Calculated properties

Crystal & Space group & System & Theory & Remark & Result \\
\hline
LaYMgO$_4$ & No. 62 & - & hybrid DFT (HSE06) & - & calculated min. direct gap 3.79 eV; calculated band gap with SOC 3.78 eV \\
Zn$_3$H$_2$O$_2$ & No. 115 & neutral point defect V$_{Zn}$, Zn-rich conditions & DFT (r2SCAN) & - & formation energy E$_f$ 0.82 eV \\
Ta$_7$V$_3$O$_{20}$(111) & No. 65 & - & DFT (r2SCAN) & - & surface energy γ 1.51 J/m² \\
Cu11Hg6ZnSn5BTe24 & P1 & - & HSEsol & - & atomic volume 28.7 Å^3/atom \\
LiMg$_2$CdAlS$_5$ & No. 9 & point defect Ag$_{Cd}$ & the study of a defect (r²SCAN+rVV10, along one configuration coordinate) & - & width of the acceptor-related luminescence band at room temperature 0.37 eV; total Huang-Rhys (HR) factor of the defect centre 10.1 \\
CoTeS & Pca21 & - & DFT (r2SCAN) & - & crystallographic density D$_x$ 6.80 g/cm³; E$_{compound}$ − E$_{competing}$ phases 112 meV atom⁻¹; E$_{coh}$ 3.56 eV atom⁻¹; density of states at the Fermi level 0.27 per eV per atom \\
TiV$_2$O$_7$ & No. 15 & - & DFT (r2SCAN) & - & calculated min. direct gap 2.62 eV \\
SrVTeO6 & P312 & (31-41) surface plane & DFT (r2SCAN) & may be polar & surface energy γ 0.58 J/m² \\
YCu$_2$ & No. 191 & - & DFT (r2SCAN) & - & magnetization M 0.00 μB per atom \\
YGa$_2$ & No. 191 & single sodium impurity atom & DFT (r2SCAN) & - & heat of solution of sodium on the yttrium sublattice 0.07 eV; E$_{sol}$(Na_Y) at the solubility limit 0.65 eV; ΔV per Na-for-Y substitution 4.0 Å3; binding energy between a vacancy and substitutional sodium on the yttrium site 0.13 eV \\
TiZn$_{16}$Sn$_7$Si$_8$P$_{32}$ & No. 81 & - & r²SCANh & - & magnetization M 0.00 μB per atom \\
AgZn2AlTe4 & I-42m & - & DFT (r2SCAN) & - & compression modulus 49 GPa \\
BaCu$_2$TiS$_4$ & No. 17 & - & hybrid DFT (HSE06) & - & calculated min. direct gap 2.46 eV; calculated band gap with SOC 2.20 eV \\
SrNi$_4$B(20$\bar{2}$1) & No. 191 & spin polarization neglected & DFT (r2SCAN) & - & surface energy γ 1.65 J/m² \\
Ti$_9$Ge$_2$N$_8$ & No. 194 & face: (1 0 8) & a learned potential, on slabs that it relaxed and DFT didn't & - & weighted surface energy ⟨γ⟩ from the Wulff construction (slabs optimised with an ML potential, not with DFT) 1.99 J/m²; fractional contribution of the dominant facet family to the Wulff surface area, using MLFF-relaxed rather than DFT-relaxed slabs 40 %; Wulff shape flatness (MLIP-relaxed slabs, no DFT relaxation) 1.83; elongation of the equilibrium crystal shape from slabs relaxed with a machine-learned potential rather than DFT 1; equilibrium morphology sphericity (slabs optimised by ML potential, not by DFT) 0.88; relative area of the {108} form in the equilibrium morphology (slabs optimised with a machine-learning force field, not by DFT) 1 % \\
Ca$_2$ScAlO$_5$ & No. 62 & - & hybrid DFT (HSE06) & - & formation energy -3.25 eV atom⁻¹ \\
YHf$_2$B$_6$ & No. 191 & - & DFT (r2SCAN) & - & compression modulus 224 GPa \\
SrAg$_2$GeS$_4$ & No. 121 & - & DFT (r2SCAN) & - & magnetization M 0.00 μB per atom \\
Ta7Nb2Pb2 & I4/mmm & (001) surface & DFT (r2SCAN) & - & surface energy γ 0.18 J/m² \\
MgSnP$_2$ & No. 122 & - & hybrid DFT (HSE06) & - & calculated bandgap energy 2.10 eV \\
Ru$_4$Ir$_6$Sb$_{11}$Te$_9$ & No. 1 & - & DFT (r2SCAN) & - & compression modulus 122 GPa \\
sulvanite-type Cu$_3$TaS$_4$(311) & - & - & DFT (r2SCAN) & may be polar & surface energy γ 0.68 J/m² \\
ZnFe2(AsO3)2(OH)2 & C2/m & - & r²SCAN+U & - & atomic volume 12.7 Å^3/atom \\
W$_{31}$N$_{48}$(0001) & No. 162 & - & r²SCAN+rVV10 & - & surface energy γ 2.18 J/m² \\